With rev-vdW-DF2, we obtain for a sheet of Ge4SSeTe2 (Pm) (1 layer) (remark: doubtful) an IP of 4.71 eV.
As measured, PbS (Fm-3m) has an ionisation energy of 5 eV (photoemission threshold). With PBE, we obtain for the (110) surface plane of galena (lead monosulfide) (Fm-3m) (12.5 Å thin film) an IP of 4.45 eV.